First-principles data

- UMoC2 (Pnma), (001) surface, 11.0 Å film: SG4 electronic density of states near the Fermi level (within about 0.2 eV) 1.193 states/eV per atom
- Au6GeBi2 (P-3m1), (0001) surface, 11.6 Å film: HSE03 electronic density of states near the Fermi level (within about 0.2 eV) 0.326 states/eV per atom
- Hf₃Pt₂PdZnIn₂, slab cut parallel to the (010) plane, thickness ≈ 13 Å, indexed as {10-10} in the underlying hexagonal cell: DFT (r2SCAN) electronic density of states near the Fermi level (within about 0.2 eV) 0.609 states/eV per atom
- SiSn(001) surface (I2₁3, No. 199), d_slab = 10.7 Å, hydrogen termination: DFT (LDA) electronic density of states near the Fermi level (within about 0.2 eV) 0.123 states/eV per atom
- YRhIn(10-10) surface (P-62m, No. 189), d_slab = 12.8 Å: DFT (PBEsol) electronic density of states near the Fermi level (within about 0.2 eV) 0.707 states/eV per atom
- Au₈Sn(110) surface (I4/mmm, No. 139), d_slab = 12.5 Å: hybrid DFT (HSE06) electronic density of states near the Fermi level (within about 0.2 eV) 0.282 states/eV per atom
- Co₃Al(110) surface (Fm-3m, No. 225), d_slab = 5.9 Å: WC electronic density of states near the Fermi level (within about 0.2 eV) 1.294 states/eV per atom, spin polarization near E_F -65.86 %, largest atomic spin magnetic moment 1.761 μ_B
- MgSc₂B₆, slab cut parallel to the (10-10) plane, ~14 Å thick ({11-20} of the parent hexagonal lattice), outermost Sc replaced by Y: hybrid DFT (HSE06) electronic density of states near the Fermi level (within about 0.2 eV) 0.172 states/eV per atom
- Pt₇Ni₄(100) surface (P-1, No. 2), d_slab = 4.5 Å: DFT (PBEsol) electronic density of states near the Fermi level (within about 0.2 eV) 1.877 states/eV per atom, spin polarization near E_F -38.43 %, largest atomic spin magnetic moment 0.797 μ_B
- molybdenum diarsenide (MoAs₂) (Cmc2₁, No. 36), (010) surface plane, d_slab = 11.7 Å: r2SCAN+SOC electronic density of states near the Fermi level (within about 0.2 eV) 0.278 states/eV per atom
- BaIr₂(001) surface (P4₃32, No. 212), d_slab = 10.0 Å: DFT (PBEsol) electronic density of states near the Fermi level (within about 0.2 eV) 0.688 states/eV per atom
- Au₂SnBi(11-20) surface (P-6m2, No. 187), d_slab = 8.9 Å: hybrid DFT (HSE06) electronic density of states near the Fermi level (within about 0.2 eV) 0.335 states/eV per atom
- IrRh3 (Pmmm), (110) surface, 8.8 Å film: DFT (PBEsol) (remark: doubtful) electronic density of states near the Fermi level (within about 0.2 eV) 1.393 states/eV per atom
- CaY2O2 (I4/mmm), (101) surface, 11.3 Å film: DFT (PBEsol) (remark: doubtful) electronic density of states near the Fermi level (within about 0.2 eV) 0.771 states/eV per atom
- SrPt₂Ge(10-10) surface (P6₃/mmc, No. 194), d_slab = 11.3 Å: WC electronic density of states near the Fermi level (within about 0.2 eV) 0.486 states/eV per atom
- ThPb₃, slab cut parallel to the (111) plane, ≈11 Å thick, Pb → In substitution at the outermost Pb sites: DFT (r2SCAN) electronic density of states near the Fermi level (within about 0.2 eV) 0.731 states/eV per atom
- Au₄In₃Sb₃(11-20) surface (P3m1, No. 156), d_slab = 9.1 Å: DFT (r2SCAN) electronic density of states near the Fermi level (within about 0.2 eV) 0.378 states/eV per atom
- Mg₂Au₃Bi(101) surface (P4/mmm, No. 123), d_slab = 15.8 Å: hybrid DFT (HSE06) electronic density of states near the Fermi level (within about 0.2 eV) 0.334 states/eV per atom
- Hf5Te4 (I4/m), (101) surface, 7.0 Å film: HSEsol electronic density of states near the Fermi level (within about 0.2 eV) 0.554 states/eV per atom
- Sc₂N(11-20) surface (P6₃mc, No. 186), d_slab = 4.8 Å: DFT (r2SCAN) electronic density of states near the Fermi level (within about 0.2 eV) 1.288 states/eV per atom
- CoNiCu (P4mm, No. 99): DFT (LDA) electronic density of states near the Fermi level (within about 0.2 eV) 1.094 states/eV per atom, spin polarization near E_F -67.19 %, largest atomic spin magnetic moment 1.670 μ_B
- CoPtNi₃Al₃(110) surface (P4mm, No. 99), d_slab = 10.0 Å: DFT (LDA) electronic density of states near the Fermi level (within about 0.2 eV) 0.662 states/eV per atom
- MgLaPt₄Al₂(11-20) surface (R-3m, No. 166), d_slab = 10.7 Å: DFT (r2SCAN) electronic density of states near the Fermi level (within about 0.2 eV) 0.393 states/eV per atom
- Hf2NbMoC4 (R3m), (11-20) surface, 6.4 Å film: hybrid DFT (HSE06) electronic density of states near the Fermi level (within about 0.2 eV) 0.297 states/eV per atom
- Pd₂In(110) surface (C2/m, No. 12), d_slab = 11.1 Å: DFT (PBEsol) electronic density of states near the Fermi level (within about 0.2 eV) 0.390 states/eV per atom
- Ta₈V(100) surface (I4/mmm, No. 139), d_slab = 9.7 Å: hybrid DFT (HSE06) electronic density of states near the Fermi level (within about 0.2 eV) 0.652 states/eV per atom
- θ-CuGa2 (P4/mmm), (001) surface, 11.5 Å film: hybrid DFT (HSE06) electronic density of states near the Fermi level (within about 0.2 eV) 0.328 states/eV per atom
- Pd₅Sn(110) surface (Cmme, No. 67), d_slab = 9.1 Å: DFT (r2SCAN) electronic density of states near the Fermi level (within about 0.2 eV) 0.705 states/eV per atom
- LaZrCu(001) surface (Cmcm, No. 63), d_slab = 4.9 Å: DFT (r2SCAN) electronic density of states near the Fermi level (within about 0.2 eV) 1.400 states/eV per atom
- ScAu₂Si (Cmcm, No. 63): DFT (r2SCAN) electronic density of states near the Fermi level (within about 0.2 eV) 0.362 states/eV per atom
- BaNi₂Ge(10-10) surface (P6₃/mmc, No. 194), d_slab = 10.7 Å: DFT (r2SCAN) (remark: doubtful) electronic density of states near the Fermi level (within about 0.2 eV) 0.684 states/eV per atom
- Ti5In2Bi (I4/mmm), (100) surface, 10.4 Å film: DFT (LDA) electronic density of states near the Fermi level (within about 0.2 eV) 1.129 states/eV per atom